H-covered Si(001)-(2×1) with rebonded SB step edges, apart from the reacting sites, reaction GeH3Cl(g) → GeH3* + Cl* (dissociative adsorption) at two neighbouring rebonded atoms at a step's foot (bare Si and bare Si), 4.73 nm² cell | r2SCAN+rVV10 (remark: not checked against measurements) | E_ads before reaction (negative = bound) -0.42 eV | reaction energy ΔE, separated reactants → product -2.94 eV
Ta₂C in #164, Ga in solid solution, rich limits set by the pure elements or spontaneous vacancies, ignoring other compounds | RPBE on r2SCAN geometries (remark: not checked against measurements) | equilibrium activation energy for diffusion by the interstitial mechanism, relative to its most stable site (Ta-rich limit) 5.55 eV | equilibrium activation energy for diffusion by the interstitial mechanism, relative to its most stable site (C-rich limit) 6.54 eV
Ho-doped monoclinic ZrO₂ (P21/c) with Ho on 12.5% of cation sites and charge-compensating vacancies on 3.12% of O sites, stress-free, one quasi-random Zr28Ho4O62 cell | r2SCAN+rVV10 (remark: not checked against measurements) | pseudocubic short-axis length 5.177 Å | pseudocubic lattice parameter bpc, with apc ≤ bpc ≤ cpc 5.238 Å | longest pseudocubic axis 5.328 Å
hydroxylated monoclinic HfO2(001), with 7.6 bridging OH per nm², after adding 7.6 HF per nm², one impact of a neutral 25 eV Ar atom, incident along the normal, on a line that passes 1.80 Å from H 0.1 Å above the top and 0.96 Å from F 0.9 Å below the top, slab at 0 K | r2SCAN+rVV10 on r2SCAN geometries (remark: not checked against measurements; a longer run might end differently; one trajectory, not a mean) | permanent energy change of the relaxed substrate and any sputtered or scattered species at rest, referenced to the unbombarded substrate and free projectile 4.35 eV
am-InGaZnO₄ with a surface OH concentration of 6.9 per nm², surface O atom (bonded to Ga, and to Hf of the adsorbate; 0.5 Å below the adsorbate-free surface's top heavy atom) beside the adsorbed product of the step O-Hf(NMe2)3* + H2O → O-Hf(NMe2)2(OH)* + HNMe2 (earlier: Hf(NMe2)4 binds at O-H and loses NMe2 as HNMe2), coverage 0.86 per nm² | r2SCAN+rVV10 (remark: one small patch, and a learned potential made the glass; the surface is metastable, as it has a lower form; the product may have lower forms) | O–Ga bond length 1.84 Å | O–Hf(ads) bond length 1.92 Å
chlorine substituting for cobalt at the coincidence interface of B20-structure CoSi(001) with body-centered cubic tantalum (110), one solute atom per 1.15 nm², matched at 6:15 surface cells, rotated by 1°, Ta strained by 2.7% and -3.2% | RPBE (remark: not checked against measurements; an idealized interface, with no sites tried inside the Ta; the interface was relaxed in a higher electronic state; the solute relaxes over 1 Å off that site) | energy of the solute at its most stable segregation site minus that on a substitutional site in bulk CoSi -3.68 eV
initially bare rutile SnO2(110), after adsorbing 7.0 HF per nm², 1.29 nm² cell | r2SCAN+rVV10 (remark: sensitive to the slab's thickness) | HOMO level of the slab's upper half relative to vacuum -8.82 eV | vacuum-referenced CBM projected on the upper half of the slab -6.05 eV
GaAlSb2 in P-4m2, I on Sb's site, an ordered alloy, with the pure elements as reservoirs | r2SCAN+rVV10 with HSE06 band edges (remark: not checked against measurements) | formation energy (EF = Eg/2) 1.23 eV | favored charge state for the Fermi level at the gap center 2 e
α-cristobalite SiO₂(101) surface with 4.9 single silanol groups per nm², band of the torsion of OH bonded to Si (one mode per cell) at the reacting site after the step Hf-O-H* + ZnEt2 → Hf-O-ZnEt* + C2H6 (earlier: HfCl4 binds at O-H and loses Cl as HCl, then H2O replaces the grafted group's Cl with OH, releasing HCl (three times)), 1.6 nm² cell | PBEsol (remark: such values missed their lab check in r2SCAN+rVV10; another conformer than in r2SCAN+rVV10; the product may have lower forms) | harm. freq. 934 cm-1
amorphous organosilicate dielectric (SiCOH) containing one -CH3 group per silicon atom (simulated as Si₂₂C₂₂O₃₃H₆₆), reaction Si-O + H2S → Si-SH + H-O of one molecule with one Si-O bond, at one 1.65 Å bond picked for a low product, with the attacked Si bonded to 3 O and 1 C, and the leaving O to 2 Si at an angle of 128° to the bond | r2SCAN on r2SCAN+rVV10 geometries (remark: barely checked against measurements; the glass is a bond-switching model; probably about 0.2 eV too low, to judge by coupled cluster on molecules) | transition-state energy relative to the gas-phase molecule and pristine glass 2.00 eV | activation barrier ΔE‡ referenced to the molecule's most stable precursor state at the bond 1.94 eV
clean Rh(111), band of the antisymmetric C-H stretch of CH3 bonded to C (the highest in wavenumber of 3 such; 2 modes per cell) at the reacting site after the step ZnEt2 → ZnEt* + Et*, 1.0 nm² cell | PBEsol (remark: not checked against measurements; the product may have lower forms) | absolute IR intensity A per cell (E-field perpendicular to the surface) 3.5 km/mol
shorted metal/ferroelectric/metal capacitor with P4mm BaTiO₃ (001) on SrO-ended SrRuO₃(001) (bottom) and under SrO-ended SrMoO₃(001) (top), 17 cation planes thick, ending in TiO2, cubic perovskite SrRuO3 and cubic perovskite SrMoO3 strained to fit the film, abrupt single-domain model, polarized away from the top interface | TASK on r2SCAN+rVV10 geometries (remark: the same calculation in HSE06 missed its lab check; sensitive to the k-mesh; sensitive to spin; a band edge is near the Fermi level in r2SCAN+rVV10, so carriers may spill into the film) | Φn (P pointing away from the interface) 0.50 eV | electron Schottky barrier height with polarization pointing toward the interface 0.25 eV | Schottky barrier for holes ΦBp (P away from the contact) 2.12 eV | EF − EV at the interface that the polarisation points towards 2.37 eV
bare GaN(101̄0) surface with no adsorbates, band of the antisymmetric N-C stretch of CH3 bonded to N (mixed with the rock of CH3 bonded to N; the lower in wavenumber of 2 such; 3 modes per cell) at the reacting site after the step Hf(NMe2)4 → Hf(NMe2)3* + NMe2*, 1.0 nm² cell | PBEsol (remark: not checked against measurements; the product may have lower forms; rough, from few k-points) | absolute IR intensity A per cell (E ∥ surface, both directions summed) 24 km/mol
zinc-blende GaSb in F-43m, Cd on Ga's site, with the pure elements as reservoirs | r2SCAN+rVV10 with HSE06 band edges (remark: an unsure finite-size correction; not checked against measurements) | formation energy (EF = Eg/2) 0.53 eV | favored charge state for the Fermi level at the gap center -1 e
hydroxylated h-La₂O₃(0001) with 10.0 OH/nm², reaction O-H* + Zr(NMe2)4 → O-Zr(NMe2)3* + HNMe2 (first ligand exchange), 1.20 nm² cell | rev-vdW-DF2//r2SCAN+rVV10 (remark: not checked against measurements) | E_ads before reaction (negative = bound) -1.67 eV | reaction energy after desorption of the gaseous product, relative to the separated reactants -2.02 eV | best-site reaction energy including product desorption, from separated reactants to separated products (best of the sites found) -2.02 eV | reaction energy ΔE, separated reactants → adsorbed products (before desorption) -1.76 eV
neutral Al–N bond hydrolysis in Al(OH)F(H₂O)–NHAl(OH)₂(H₂O) (AlN cluster model) in water, 3 further explicit waters, in pure water, hydrolysis | ωB97M-V/C-PCM//B3LYP-D4 (remark: this method missed its lab check; the change with temperature is unreliable; the metal has fewer neighbors than in many solids, so may react far more easily than its film; the metal may hold too few waters; ωB97M-V's barriers on metals are below measured ones; forms with a further bridge, which can be much lower, were left out) | log10 of the per-bond transition state theory rate in s⁻¹ at 80 °C in pure H2O 5.4 | log10 of the per-bond transition state theory rate in s⁻¹ at 160 °C in pure H2O 6.6
amorphous In-Ga-Zn oxide (In:Ga:Zn = 2:1:3), In atom (bonded to 5 O; 3.77 Å from the defect) at interstitial H (charge +1; as a hydroxyl; nearest metals Zn at 2.4 Å, Zn at 2.4 Å, In at 2.5 Å, In at 2.6 Å and In at 2.7 Å) | LAK on r2SCAN geometries (remark: such values missed their lab check, which had only other elements; a learned potential made the glass; the sign means little, as η is near 1) | ¹¹⁵In quadrupolar coupling constant C_Q -217 MHz
bcc-Mo Σ17(530)[001] STGB (solute: Ti), 1.15 solute atoms per nm² | PBEsol (remark: the same calculation in r2SCAN missed its lab check; the solute's site lies off the boundary plane) | energy change on moving the solute from its most stable bulk Mo site to the most stable segregation site (negative if bound) 0.11 eV
Ni in Fm-3m, free-standing 1 nm diameter [100] nanowire, 26 atoms per repeat | PBEsol (remark: a lower magnetic state may have been missed) | electronic density of states at the Fermi energy, N(EF) 1.71 states/(eV atom)
zinc-blende ZnS in #216, Hᵢ–Ag_{Zn}, in its lowest form at each charge | HSE06 (remark: not checked against measurements) | lowest diagonal component of the elastic dipole tensor in its principal axes, for charge state +1 and a Fermi level at the valence band edge (positive if it swells the crystal) 4.4 eV | intermediate principal value of the elastic dipole tensor (positive = expansive) for charge state +1, Fermi level at the VBM 10.0 eV | elastic dipole tensor, max. principal value (q = +1, EF at VBM, > 0 for expansion) 10.6 eV
one Zr atom on substrate-free graphene with a complex of one C vacancy and 3 N substitutionals on its rim sites | HSE06+rVV10 on r2SCAN+rVV10 geometries (remark: not checked against measurements; leaving the opening costs more) | Eb for penetration through the sheet, from the most stable site 2.25 eV
Ti(OH)₂Br₂ + H₂O → Ti(OH)₃Br + HBr (gas-phase protonolysis) | PW6B95-D3(BJ)//ωB97X-D3(BJ) (remark: the same calculation in ωB97M-V missed its lab check on transition metals' reaction enthalpies) | H(products) − H(reactants) at 298 K 23.0 kJ/mol
surface reaction Ta(CH₃)₃(NH₂)Cl₂(ads) + H(ads) → Ta(CH₃)₂(NH₂)Cl₂(ads) + CH₄(ads) on N-terminated ε-TaN(101̄1) | harmonic transition-state theory on RPBE//rev-vdW-DF2 (remark: a bond is so stretched that an adsorbate may be little more than its pieces; the barrier may be far too high, as the path may not begin at the reactant's lowest pose; the path may not begin at the reactant's pose; no saddle, as the path falls straight to the products) | 300 °C reverse rate constant per site at unit coverages, log10(k/s⁻¹) -10.1
Ge in #227, germanium vacancy at the 90° Shockley partial dislocation core, Burgers vector 1/6⟨112⟩, line along ⟨110⟩, glide plane (111), core structure: glide set, with the single-period reconstruction, one defect per 16.1 Å of line | HSE06 on r2SCAN geometries (remark: not checked against measurements; an electronic state is unsure) | ground-state charge of the core-segregated defect with EF at the middle of the band gap -1 e | ground-state charge of the defect in bulk material away from the dislocation, EF at the middle of the band gap -2 e | Fermi level above the bulk VBM at which the defect at the core changes between charge states 0 and -1 0.36 eV | charge transition level ε(0/-1) in the bulk, relative to the VBM 0.23 eV | charge transition level ε(-1/-2) in the bulk, relative to the VBM 0.34 eV | charge transition level ε(-2/-3) in the bulk, relative to the VBM 0.56 eV
TiBr₄ on Al-terminated Al₃Ti(110) with 7.1 Br atoms per nm² preadsorbed, 1.4 nm² cell | RPBE//rev-vdW-DF2 (remark: the same calculation in rev-vdW-DF2 missed its lab check on clean surfaces; the surface itself rearranges; the layer has a lower arrangement that the search missed; may include a further rebuilding of the surface) | adsorption energy, with more negative values meaning stronger binding 0.26 eV
gas-phase DEA channel AlBr₃(thf) + e⁻ → Br⁻ + AlBr₂(thf), thf: tetrahydrofuran | CCSD(T)//ωB97X-D3(BJ) (remark: not checked against measurements) | thermochemical threshold Eth(0 K) 1.32 eV
antipolar orthorhombic (Pbca) ZrO₂ co-doped with 3.12 cat.% Mg and 6.25 cat.% Ta, stress-free, one quasi-random Zr29Ta2MgO64 cell | r2SCAN+rVV10 | ECN(Ta) 6.7 | average bond length of Ta 2.050 Å | ECN(Zr) 6.8 | average bond length of Zr 2.147 Å | ECN(Mg) 6.6 | average bond length of Mg 2.182 Å
amorphous phase of In-Ga-Zn-O with 2:3:1 cation stoichiometry, O atom (bonded to 2 In and 2 Ga; 2.82 Å from the defect) at an O vacancy (charge 0; the missing O was bonded to 2 In and 2 Ga; nearest metals Ga at 1.6 Å, In at 1.8 Å, In at 2.5 Å, Ga at 2.8 Å and Zn at 2.9 Å) | r²SCAN (remark: such values missed their lab check; a learned potential made the glass) | ¹⁷O quadrupolar coupling constant C_Q -2.91 MHz | asymmetry parameter η of the electric field gradient tensor 0.88
amorphous Si₂N₂O surface with 1.7 NH₂/nm², 3.4 OH/nm² and 3.4 NH/nm², etch step (*O)2Si(OH)2 + H2O(g) + H2O(g) → (*O)Si(OH)3 + *OH + H2O(g) (H2O breaking the Si-O back bond, with a second H2O as the proton's relay; once the site has reacted with 1 H2O), at the Si that starts bonded to O at 1.61, O at 1.62, O at 1.64 and O at 1.65 Å, whose 1.65 Å bond breaks, 1.18 nm² cell | r2SCAN+rVV10 (remark: one patch of a glass that a learned potential made; one site of one small amorphous model; the reference surface relaxed to a lower form; the surface is metastable, as it has a lower form) | Si-O distance at the transition state (a bond that the reaction forms) 1.97 Å | O-H bond length at the saddle point, shorter of two new bonds 1.52 Å | O···H distance in the TS, longer of the two bonds that form 2.15 Å | O-H bond length at the saddle point, shorter of two broken bonds 0.97 Å | O-H bond length at the saddle point, longer of two broken bonds 1.03 Å | silicon–oxygen separation in the transition state for the bond that breaks 1.74 Å
monoclinic ZrO2 in P21/c, Cr on Zr's site, charge +1, spin 1/2, about C1 symmetry, nucleus: Cr with 6 O at 1.62 to 2.28 Å, part of the defect and with the most spin | HSE06 (remark: not checked against measurements) | eQV_zz/h at the ⁵³Cr nucleus -34.7 MHz | ηQ 0.19
CH₂OH on the DMBD-covered Ru(101̄5) surface (1.2 DMBD nm⁻²), 1.69 nm² cell, dmbd: 2,3-dimethylbutadiene | optB88-vdW//rev-vdW-DF2 (remark: the same calculation in rev-vdW-DF2 missed its lab check on clean surfaces; the clean surface's cell may differ in width) | change in adsorption energy relative to the clean surface (positive = weaker binding) -0.01 eV
diffusion of F toward the bulk at the Co/Si-terminated CoSi₂(110) surface, the most weakly bound atom of an adsorbed layer of 9.9 F atoms/nm² (8 per cell), with the others left on the surface, from its most stable site up to 2.15 Å deep to that 2.15 to 4.3 Å deep | BEEF-vdW + harmonic transition-state theory on rescaled rev-vdW-DF2 geometries and vibrations (remark: not checked against measurements; the shallow and deep sites lie at nearly one depth; the layer reconstructs the surface, and other reconstructions may be lower) | base-10 logarithm of the rate constant in s⁻¹ at 200 °C 6.8 | base-10 logarithm of the rate constant in s⁻¹ at 300 °C 7.8 | base-10 logarithm of the rate constant in s⁻¹ at 400 °C 8.6